Calculated properties

LaGa2Si2 (P-3m1), Sb incorporated on the Si sublattice, 1 in 18 / vdW-DF3-opt2 / N(E) within ~0.4 eV of EF: 0.398 states/eV per atom
FeAl6 (Cmcm), Sb incorporated on the Fe sublattice, 1 in 4 / DFT (PBEsol) / substitution energy E_sub: 4.00 eV
ordered Cd0.8Zn0.2Se0.4Te0.6 (Imm2), neutral missing Cd atom (site 4 of 4), 30-atom cell, from the pure elements / r2SCAN meta-GGA / defect formation energy: 3.20 eV
bct Sn (I4/mmm), (101) surface, 7.7 Å film / PET-MAD-S 1.6 (machine-learned potential) / surface energy per unit area: 0.38 J m⁻²; vs measured: Sn (I41/amd): mean surface energy 0.68 J/m² (solid at melting point)
Zr5Ti4Ir4 (I4/m), (110) surface, 22.4 Å film / HSE12 (remark: doubtful: it includes the strain energy of another functional's geometry) / surface energy per unit area: 2.32 J m⁻²
Pt4Ni3PdAu4Ga4 (I4mm) / DFT-LDA / theoretical Eg: 0.00 eV
Ca2SnBiO6 (R3), neutral interstitial Ca, 30-atom cell, from the pure elements / r²SCAN+SOC / defect formation energy: -3.28 eV
ZrNiAl (P-62m) / r2SCAN meta-GGA / volume per atom: 15.8 Å³ per atom
Y3GeC (Cmcm), (100) surface, 5.5 Å film / r²SCAN+SOC / N(E) within ~0.4 eV of EF: 0.636 states/eV per atom
Mg4IrZn (I4/m), Rh incorporated on the Ir sublattice, 1 in 10 / HSE06 hybrid DFT / substitution energy E_sub: -0.27 eV
CuSe2, (10-10)-oriented slab, about 10 Å thick, with Te for the outermost Se / DFT-LDA / E_vac − EF: 4.88 eV
TiMnO4 (I-4m2), (100) surface, 7.4 Å film / BLYP / net magnetization: 0.50 μB/atom
MnPt4Fe5 (P4/m) / rev-vdW-DF2 / net magnetization: 1.86 μB/atom
ordered FeSi1.5Ge2.5As1.5P2.5 (P1) / r²SCAN+rVV10 / strong optical absorption onset E_onset at 10 μm⁻¹: 1.888 eV / R at 589 nm: 46.87 % / RI at 589 nm: 5.197 / k at 589 nm: 0.851 / RI at 193 nm: 1.495 / k at 193 nm: 3.037
K4CdBi2 (R-3m), neutral missing Bi atom, 28-atom cell / DFT (PBEsol) (remark: doubtful) / total magnetic moment per cell: 0.215 μB / largest atomic spin magnetic moment: 0.005 μB
Nb3S4 (P63/m), P substituting for S (6-fold site), 1 in 16 / r2SCAN meta-GGA / substitution energy E_sub: 0.65 eV